formula & theory & remark & ΔE_f [eV per atom] \\
\hline
amorphous GeSiSbSe (atomic ratio Ge:Si:Sb:Se = 8:8:17:67) & r2SCAN+D3 & a learned potential made the glass & -0.221 \\